Calculated properties

## a Ga vacancy with added 2 H near the interface of amorphous HfO2 on amorphous InGa3Zn2O8, 3.0 Å into the amorphous InGa3Zn2O8 from interface 1
HSE results
remark: one site in one model; includes a wider rearrangement of the stack; not checked against measurements
energy gained by binding 2 separate interstitial H atoms from 4.9 Å into a-InGa3Zn2O8 (positive if bound), EF at the bottom of the a-InGa3Zn2O8 conduction band: 1.16 eV